{"compound": "IrNi3", "space_group": "P4/mmm, tetragonal", "method": "hybrid DFT (HSE06)", "remark": "doubtful: it includes the strain energy of another functional's geometry", "E_form [eV per atom]": 0.03}
{"compound": "MoCu", "space_group": "P4/mmm, tetragonal", "method": "BLYP", "remark": "doubtful: it includes the strain energy of another functional's geometry", "E_form [eV per atom]": 0.27}
{"compound": "LaYBC2", "space_group": "I4mm, tetragonal", "method": "hybrid DFT (HSE06)", "remark": "doubtful: it includes the strain energy of another functional's geometry", "E_form [eV per atom]": -0.41}
{"compound": "MgGaAlSe2Te2", "space_group": "P1, triclinic", "method": "vdW-DF2", "remark": "doubtful: it includes the strain energy of another functional's geometry", "E_form [eV per atom]": -0.77}
{"compound": "CsAgRuBr6", "space_group": "P312", "method": "DFT-PBEsol", "E_form [eV per atom]": -0.74}
{"compound": "Sc10SbAs7Se2", "space_group": "Pm, monoclinic", "method": "PET-OMAD-S (machine-learned potential)", "E_form [eV per atom]": -1.46}
{"compound": "ordered RuGe0.25Si0.75", "space_group": "P4/mmm, tetragonal", "method": "PET-OMat-S (machine-learned potential)", "E_form [eV per atom]": -0.51}
{"compound": "Sc4PTeS2", "space_group": "Imma", "method": "SOGGA", "remark": "doubtful: it includes the strain energy of another functional's geometry", "E_form [eV per atom]": -1.55}
{"compound": "Cd3Hg2SeTe4", "space_group": "Imm2, orthorhombic", "method": "MACE-MPA-0 (machine-learned potential)", "E_form [eV per atom]": -0.38}
{"compound": "BaSr3Au6", "space_group": "Amm2", "method": "DFT-PBEsol", "E_form [eV per atom]": -0.67}
{"compound": "Rh12CoNi3", "space_group": "P4/mmm, tetragonal", "method": "SevenNet-l3i5 (machine-learned potential)", "E_form [eV per atom]": 0.05}
{"compound": "Pt2PdTeSe5", "space_group": "Cm, monoclinic", "method": "PET-OMat-S (machine-learned potential)", "remark": "doubtful: it includes the strain energy of another functional's geometry", "E_form [eV per atom]": -0.36}
{"compound": "InSn3", "space_group": "P-6m2", "method": "MS1", "remark": "doubtful: it includes the strain energy of another functional's geometry", "E_form [eV per atom]": 0.03}
{"compound": "FeAsSe", "space_group": "P2_1/c, monoclinic", "method": "mBEEF", "remark": "doubtful: it includes the strain energy of another functional's geometry", "E_form [eV per atom]": -0.30}
{"compound": "La2PdGa", "space_group": "P4/mmm, tetragonal", "method": "hybrid DFT (HSE06)", "remark": "doubtful: it includes the strain energy of another functional's geometry", "E_form [eV per atom]": -0.74}
{"compound": "WSi3O8", "space_group": "Immm, orthorhombic", "method": "hybrid DFT (HSE06)", "remark": "doubtful: it includes the strain energy of another functional's geometry", "E_form [eV per atom]": -2.38}
{"compound": "Hf4C2AsS", "space_group": "P-6m2, hexagonal", "method": "BEEF-vdW", "remark": "doubtful: it includes the strain energy of another functional's geometry", "E_form [eV per atom]": -1.17}
{"compound": "Ru3RhAl4", "space_group": "P4/mmm, tetragonal", "method": "MACE-MPA-0 (machine-learned potential)", "E_form [eV per atom]": -0.79}
{"compound": "PdAuSn", "space_group": "I4mm, tetragonal", "method": "DFT-PBEsol", "E_form [eV per atom]": -0.32}
{"compound": "K2SnSeTe", "space_group": "P2_1/m, monoclinic", "method": "DFT (LDA)", "remark": "doubtful: it includes the strain energy of another functional's geometry", "E_form [eV per atom]": -0.81}
{"compound": "SrAuAs", "space_group": "P-6m2, hexagonal", "method": "optPBE-vdW", "remark": "doubtful: it includes the strain energy of another functional's geometry", "E_form [eV per atom]": -0.95}
{"compound": "TaAsO5", "space_group": "P4/n, tetragonal", "method": "OFR2", "remark": "doubtful: it includes the strain energy of another functional's geometry", "E_form [eV per atom]": -2.02}
{"compound": "ScAgGa", "space_group": "P-62m", "method": "DFT-PBEsol", "E_form [eV per atom]": -0.46}
{"compound": "RuTlF6", "space_group": "R-3m, rhombohedral", "method": "SevenNet-0 (machine-learned potential)", "E_form [eV per atom]": -1.81}
{"compound": "Pb6S2Te3Se", "space_group": "Cm, monoclinic", "method": "MACE-MPA-0 (machine-learned potential)", "E_form [eV per atom]": -0.47}
{"compound": "Hf3AlP", "space_group": "Cmcm, orthorhombic", "method": "MACE-MPA-0 (machine-learned potential)", "E_form [eV per atom]": -0.66}
{"compound": "MoAl4", "space_group": "I4/m, tetragonal", "method": "TM", "remark": "doubtful: it includes the strain energy of another functional's geometry", "E_form [eV per atom]": -0.22}
{"compound": "Pd2Sn2Te5Se3", "space_group": "P1", "method": "DFT (LDA)", "remark": "doubtful: it includes the strain energy of another functional's geometry", "E_form [eV per atom]": -0.18}
{"compound": "HgPtCl6", "space_group": "C2/m", "method": "DFT (LDA)", "remark": "doubtful: it includes the strain energy of another functional's geometry", "E_form [eV per atom]": -0.70}
{"compound": "K4ZnP2", "space_group": "R-3m, rhombohedral", "method": "DFT-PBEsol", "E_form [eV per atom]": -0.38}
{"compound": "V3FeMn2Ge2N2", "space_group": "Fmm2, orthorhombic", "method": "DFT-PBEsol", "remark": "doubtful", "E_form [eV per atom]": -0.58}
{"compound": "BaSrZr2As4O16", "space_group": "C2/m, monoclinic", "method": "hybrid DFT (HSE06)", "E_form [eV per atom]": -2.32}